Within rev-vdW-DF2, an ordered monolayer of the aminosilane C22H49NSi (O-H* + R-SiMe2(NMe2) → O-SiMe2R* + HNMe2, R = octadecyl) on hydroxylated rutile SnO2(110), with 4.7 terminal OH and 4.7 bridging OH per nm² (remark: this kind of calculation missed its lab check; sensitive to the slab's thickness) is found to have a surface coverage giving the lowest energy per molecule, out of 2.33 and 3.11 of 2.33 molecules/nm².

An ordered monolayer of the silanetriol C11H27NO3Si (O-H* + R-Si(OH)3 → O-Si(OH)2R* + H2O, R = 11-aminoundecyl) on OH-terminated α-Al2O3(0001) with a bridging OH density of 15.3 nm⁻² was studied in optB88-vdW on rev-vdW-DF2 geometries (remark: this kind of calculation missed its lab check; the silanes aren't cross-linked), where its surface coverage giving the lowest energy per molecule, out of 3.41 and 5.11 equals 3.41 molecules/nm².

Within r²SCAN+rVV10 on rev-vdW-DF2 geometries, an ordered monolayer of the sulfonic acid C8H18O3S (R-SO3H → RSO3* + H*, R = octyl, H* on a surface anion) on uncovered (10-10) surface of hexagonal wurtzite-type ZnO (remark: this kind of calculation missed its lab check) is found to have an energetically most favorable coverage on a per-molecule basis (out of 2.39, 2.98 and 3.98) of 2.98 molecules/nm².

An ordered monolayer of the carboxylic acid C13H10O2 (R-COOH → RCOO* + H*, R = biphenyl-4-yl, H* on a surface anion) on clean GaN(10-10) was studied in r²SCAN+rVV10 on rev-vdW-DF2 geometries (remark: this kind of calculation missed its lab check), where its energetically most favorable coverage on a per-molecule basis (out of 2.43, 3.04 and 4.06) equals 3.04 molecules/nm².

Within rev-vdW-DF2, an ordered monolayer of the thiol C11H25NS (R-SH → RS* + ½ H2, R = 11-aminoundecyl) on bare Ni(111) (remark: this kind of calculation missed its lab check) is found to have an energetically most favorable coverage on a per-molecule basis (out of 3.85, 4.81 and 5.5) of 5.50 molecules/nm².

An ordered monolayer of the phosphonic acid C7H9O3P (R-PO(OH)2 → RPO3H* + ½ H2, R = benzyl) on clean cobalt (0001) surface was studied in optB88-vdW on rev-vdW-DF2 geometries (remark: this kind of calculation missed its lab check), where its energetically most favorable coverage on a per-molecule basis (out of 3.17, 3.81 and 4.76) equals 4.76 molecules/nm².

An ordered monolayer of the carboxylic acid C12H24O3 (R-COOH → RCOO* + H*, R = 11-hydroxyundecyl, H* on a surface anion) on bare rutile TiO2(110) was studied in rev-vdW-DF2 (remark: this kind of calculation missed its lab check; sensitive to the slab's thickness; at one density or more, not every molecule is bonded to the surface; at one density or more, protons moved, so the layer isn't quite the equation's product), where its energetically most favorable coverage on a per-molecule basis (out of 2.61, 3.49 and 5.23) equals 2.61 molecules/nm².

Within optB88-vdW on rev-vdW-DF2 geometries, an ordered monolayer of the sulfonic acid C12H26O3S (R-SO3H → RSO3* + ½ H2, R = dodecyl) on clean aluminum (111) surface (remark: this kind of calculation missed its lab check) is found to have an energetically most favorable coverage on a per-molecule basis (out of 3.63, 4.15 and 4.84) of 3.63 molecules/nm².

Within optB88-vdW on rev-vdW-DF2 geometries, an ordered monolayer of the phosphonic acid C12H27O3P (R-PO(OH)2 → RPO3H* + ½ H2, R = dodecyl) on clean titanium (0001) surface (remark: this kind of calculation missed its lab check; r2SCAN+rVV10's magnetism here may be an artefact; at one density or more, without spin, though the layer may be magnetic; at one density or more, a packing that reacted further is lower, so the layer may not last) is found to have an energetically most favorable coverage on a per-molecule basis (out of 3.37, 3.85 and 4.49) of 4.49 molecules/nm².

An ordered monolayer of the carboxylic acid C12H22O2 (R-COOH → RCOO* + ½ H2, R = undec-10-enyl) on clean gold (111) surface was studied in rev-vdW-DF2 (remark: this kind of calculation missed its lab check; without the herringbone reconstruction), where its energetically most favorable coverage on a per-molecule basis (out of 3.92, 4.58 and 5.49) equals 5.49 molecules/nm².

Within optB88-vdW on rev-vdW-DF2 geometries, an ordered monolayer of C6H6O (R-OH → RO* + ½ H2, R = phenyl) on clean copper (100) surface (remark: this kind of calculation missed its lab check) is found to have an energetically most favorable coverage on a per-molecule basis (out of 3.94, 4.51 and 5.26) of 3.94 molecules/nm².

Within r²SCAN+rVV10 on rev-vdW-DF2 geometries, an ordered monolayer of the carboxylic acid C11H5F17O2 (R-COOH → RCOO* + H*, R = 1H,1H,2H,2H-perfluorodecyl, H* on a surface anion) on clean β-Ga2O3(010) (remark: this kind of calculation missed its lab check) is found to have a surface coverage giving the lowest energy per molecule, out of 1.46 and 2.91 of 1.46 molecules/nm².